Calculated properties

formula & case & theory & remark & mean phonon-defect scattering rate at 0.5 THz (mass perturbation only) [ns⁻¹] & mean phonon-defect scattering rate at 1 THz (mass perturbation only) [ns⁻¹] & mean phonon-defect scattering rate at 1.5 THz (mass perturbation only) [ns⁻¹] & mean phonon-defect scattering rate at 2 THz (mass perturbation only) [ns⁻¹] & mean phonon-defect scattering rate at 3 THz (mass perturbation only) [ns⁻¹] & mean phonon-defect scattering rate at 4 THz (mass perturbation only) [ns⁻¹] \\
\hline
bixbyite In2O3 & boron-on-indium substitution, off-center B at the In(C2) site, vacancy-interstitial-like geometry, charge-neutral, defect density 1e20 cm⁻³ & PBEsol (partly with r2SCAN force constants) + T-matrix and Boltzmann transport & the same calculation in r2SCAN missed its lab check & 0.014 & 0.20 & 0.92 & 2.7 & 11 & 34 \\